Calculated properties

transition-state theory on rev-vdW-DF2//r2SCAN+rVV10 run on methyl-terminated amorphous SiO2 with residual OH (2.8 Si-CH3 and 1.4 OH per nm²), a model of SiOCH, methylsilane adsorbed, 1.45 nm² cell (remark: not checked against measurements; one patch of a glass that a learned potential made; the slab may have a lower form) finished: k_B T² d ln k_des/dT for molecular desorption at 250 °C = 0.31 eV, log10 of the rate coefficient for molecular desorption in s⁻¹ at 150 °C = 11.3, log10 of the rate coefficient for molecular desorption in s⁻¹ at 250 °C = 12.0, log10 of the rate coefficient for molecular desorption in s⁻¹ at 350 °C = 12.5, log10 of the rate coefficient for molecular desorption in s⁻¹ at 450 °C = 12.8
transition-state theory on r2SCAN+rVV10 run on amorphous Al2O3 with 7.2 OH per nm², bis(ethylcyclopentadienyl)ruthenium adsorbed on a full inhibitor layer of ethanol (bound by EtOH + OH* → C2H5O* + H2O; 5.4 per nm²), less one molecule per cell,, 1.11 nm² cell (remark: not checked against measurements; one patch of a glass that a learned potential made; the slab has a lower form; with estimated vibrations) finished: k_B T² d ln k_des/dT for molecular desorption at 250 °C = 0.75 eV, log10(ν_des / s⁻¹) for desorption of the intact molecule at 250 °C = 18.2, log10 of the rate coefficient for molecular desorption in s⁻¹ at 150 °C = 9.3, log10 of the rate coefficient for molecular desorption in s⁻¹ at 250 °C = 11.0, log10 of the rate coefficient for molecular desorption in s⁻¹ at 350 °C = 12.2
transition-state theory on r2SCAN+rVV10 run on clean Ru(0001), dicarbonyl(cyclopentadienyl)cobalt adsorbed on a full inhibitor layer of acetylacetone (enol) (bound by Hacac → C5H7O2* + ½ H2; 2.5 per nm²), less one molecule per cell,, 1.57 nm² cell (remark: not checked against measurements; with estimated vibrations) finished: k_B T² d ln k_des/dT for molecular desorption at 250 °C = 0.73 eV, log10(ν_des / s⁻¹) for desorption of the intact molecule at 250 °C = 17.2, log10 of the rate coefficient for molecular desorption in s⁻¹ at 150 °C = 8.5, log10 of the rate coefficient for molecular desorption in s⁻¹ at 250 °C = 10.1, log10 of the rate coefficient for molecular desorption in s⁻¹ at 350 °C = 11.3
transition-state theory on optB88-vdW//r2SCAN+rVV10 run on a-HfO2 with an OH site density of 6.7 sites/nm², bis(cyclopentadienyl)dimethylhafnium adsorbed on a full inhibitor layer of trimethoxy(propyl)silane (bound by Si(nPr)(OMe)3 + H* → SiC5H13O2* + CH4O; 2.5 per nm²), 1.19 nm² cell (remark: not checked against measurements; one patch of a glass that a learned potential made; with estimated vibrations) finished: k_B T² d ln k_des/dT for molecular desorption at 250 °C = 0.78 eV, log10 of the rate coefficient for molecular desorption in s⁻¹ at 150 °C = 8.5, log10 of the rate coefficient for molecular desorption in s⁻¹ at 250 °C = 10.3, log10 of the rate coefficient for molecular desorption in s⁻¹ at 350 °C = 11.5
transition-state theory on r2SCAN+rVV10 run on clean Mo(110), MoCl5 adsorbed on a full inhibitor layer of butanoic acid (bound by nPrCOOH → C4H7O* + O* + ½ H2; 3.9 per nm²), 1.54 nm² cell (remark: not checked against measurements; the adsorbed precursor is ionized, so this holds only at about one per cell; with estimated vibrations) finished: k_B T² d ln k_des/dT for molecular desorption at 400 °C = 1.16 eV, log10(ν_des / s⁻¹) for desorption of the intact molecule at 400 °C = 16.8, log10 of the rate coefficient for molecular desorption in s⁻¹ at 250 °C = 5.6, log10 of the rate coefficient for molecular desorption in s⁻¹ at 400 °C = 8.2, log10 of the rate coefficient for molecular desorption in s⁻¹ at 550 °C = 9.7
transition-state theory on optB88-vdW//r2SCAN+rVV10 run on clean C54-TiSi2(001), HfCl4 adsorbed on a full inhibitor layer of bis(dimethylamino)dimethylsilane (bound by SiMe2(NMe2)2 → SiC4H12N* + C2H6N*; 1.3 per nm²), less one molecule per cell,, 1.57 nm² cell (remark: not checked against measurements; its electronic state is in doubt; the slab has a lower form; with estimated vibrations) finished: k_B T² d ln k_des/dT for molecular desorption at 250 °C = 3.63 eV, log10 of the rate coefficient for molecular desorption in s⁻¹ at 150 °C = -25.6, log10 of the rate coefficient for molecular desorption in s⁻¹ at 250 °C = -17.3, log10 of the rate coefficient for molecular desorption in s⁻¹ at 350 °C = -11.7
transition-state theory on rev-vdW-DF2//r2SCAN+rVV10 run on bare Cu(111), methoxo(methyl)bis(methylcyclopentadienyl)hafnium adsorbed on a full inhibitor layer of pyridine (bound by pyridine → C5H4N* + ½ H2; 4.7 per nm²), less one molecule per cell,, 1.48 nm² cell (remark: not checked against measurements; with estimated vibrations) finished: k_B T² d ln k_des/dT for molecular desorption at 250 °C = 0.72 eV, log10 of the rate coefficient for molecular desorption in s⁻¹ at 150 °C = 10.2, log10 of the rate coefficient for molecular desorption in s⁻¹ at 250 °C = 11.9, log10 of the rate coefficient for molecular desorption in s⁻¹ at 350 °C = 13.0
transition-state theory on r2SCAN+rVV10 run on non-crystalline Si3N4 with 4.3 surface NH2 and 4.3 surface NH per square nanometer, tris(cyclopentadienyl)lanthanum adsorbed, 1.16 nm² cell (remark: not checked against measurements; one patch of a glass that a learned potential made; the slab has a lower form) finished: k_B T² d ln k_des/dT for molecular desorption at 250 °C = 1.44 eV, log10(ν_des / s⁻¹) for desorption of the intact molecule at 250 °C = 18.8, log10 of the rate coefficient for molecular desorption in s⁻¹ at 150 °C = 1.7, log10 of the rate coefficient for molecular desorption in s⁻¹ at 250 °C = 4.9, log10 of the rate coefficient for molecular desorption in s⁻¹ at 350 °C = 7.2, log10 of the rate coefficient for molecular desorption in s⁻¹ at 450 °C = 8.7
transition-state theory on rev-vdW-DF2//r2SCAN+rVV10 run on bare TiN(100), MoOCl4 adsorbed on a full inhibitor layer of acetic acid (bound by AcOH → C2H3O2* + ½ H2; 5.6 per nm²), 1.78 nm² cell (remark: not checked against measurements; each molecule is taken to wait as the bound ion; the adsorbed precursor is ionized, so this holds only at about one per cell; with estimated vibrations) finished: k_B T² d ln k_des/dT for molecular desorption at 400 °C = 1.57 eV, log10 of the rate coefficient for molecular desorption in s⁻¹ at 250 °C = 1.4, log10 of the rate coefficient for molecular desorption in s⁻¹ at 400 °C = 4.8, log10 of the rate coefficient for molecular desorption in s⁻¹ at 550 °C = 6.9
transition-state theory on rev-vdW-DF2//r2SCAN+rVV10 run on model native oxide of W: a-WO3, 4.1 OH nm⁻², bis(ethylcyclopentadienyl)ruthenium adsorbed on a full inhibitor layer of trimethoxy(propyl)silane (bound by Si(nPr)(OMe)3 + H* → SiC5H13O2* + CH4O; 2.0 per nm²), 1.46 nm² cell (remark: not checked against measurements; one patch of a glass that a learned potential made; with estimated vibrations) finished: k_B T² d ln k_des/dT for molecular desorption at 250 °C = 0.64 eV, log10 of the rate coefficient for molecular desorption in s⁻¹ at 150 °C = 10.5, log10 of the rate coefficient for molecular desorption in s⁻¹ at 250 °C = 12.0, log10 of the rate coefficient for molecular desorption in s⁻¹ at 350 °C = 13.0
transition-state theory on rev-vdW-DF2//r2SCAN+rVV10 run on clean Co(0001), MoCl5 adsorbed on a full inhibitor layer of 3-hexyne (bound by hexyne → C6H9* + ½ H2; 3.4 per nm²), less one molecule per cell,, 1.47 nm² cell (remark: not checked against measurements; with estimated vibrations) finished: k_B T² d ln k_des/dT for molecular desorption at 400 °C = 2.22 eV, log10 of the rate coefficient for molecular desorption in s⁻¹ at 250 °C = -3.5, log10 of the rate coefficient for molecular desorption in s⁻¹ at 400 °C = 1.3, log10 of the rate coefficient for molecular desorption in s⁻¹ at 550 °C = 4.3
transition-state theory on optB88-vdW//r2SCAN+rVV10 run on clean W(110), MoOCl4 adsorbed on a full inhibitor layer of acetylacetone (enol) (bound by Hacac → C5H7O2* + ½ H2; 2.7 per nm²), less one molecule per cell,, 1.48 nm² cell (remark: not checked against measurements; with estimated vibrations) finished: k_B T² d ln k_des/dT for molecular desorption at 400 °C = 5.29 eV, log10 of the rate coefficient for molecular desorption in s⁻¹ at 250 °C = -33.1, log10 of the rate coefficient for molecular desorption in s⁻¹ at 400 °C = -21.7, log10 of the rate coefficient for molecular desorption in s⁻¹ at 550 °C = -14.5
transition-state theory on ωB97M-V//r2SCAN+rVV10 run on monoclinic ZrO2(-111), hydroxylated (4.5 bridging OH per nm²), MoO2Cl2 adsorbed on a full inhibitor layer of acetic acid (bound by AcOH + OH* → C2H3O2* + H2O; 4.5 per nm²), less one molecule per cell,, 1.33 nm² cell (remark: not checked against measurements; with estimated vibrations) finished: k_B T² d ln k_des/dT for molecular desorption at 400 °C = 2.20 eV, log10 of the rate coefficient for molecular desorption in s⁻¹ at 250 °C = -2.6, log10 of the rate coefficient for molecular desorption in s⁻¹ at 400 °C = 2.1, log10 of the rate coefficient for molecular desorption in s⁻¹ at 550 °C = 5.1
transition-state theory on ωB97M-V//r2SCAN+rVV10 run on a-Ta2O5 with an OH site density of 4.7 sites/nm², HfCl4 adsorbed on a full inhibitor layer of butanethiol (bound by BuSH + OH* → C4H9S* + H2O; 3.1 per nm²), 1.27 nm² cell (remark: not checked against measurements; one patch of a glass that a learned potential made; the slab has a lower form; with estimated vibrations) finished: k_B T² d ln k_des/dT for molecular desorption at 250 °C = 1.70 eV, log10 of the rate coefficient for molecular desorption in s⁻¹ at 150 °C = -2.8, log10 of the rate coefficient for molecular desorption in s⁻¹ at 250 °C = 1.1, log10 of the rate coefficient for molecular desorption in s⁻¹ at 350 °C = 3.7